Compound  Symmetry  Case  Theory  Result  experimental value
Sc2InN3  Immm  (010) surface, 9.2 Å film  PBEsol  IP 4.1 eV  -
BN (boron nitride)  -  isolated sheet  PBEsol  IP 6.0 eV  -
monoclinic Al3CuHf2  No. 8  -  MACE-MPA-0 (machine-learned potential)  wavenumber of the lowest-lying optical phonon at the Brillouin zone centre (negative if imaginary) 58.41 cm^-1  -
wurtzite cadmium(II) telluride  No. 186  (11-20) surface, 6.9 Å film  PBE0@PBE  electron affinity 3.1 eV  CdTe (zinc blende, F-43m): electron affinity 4.3 eV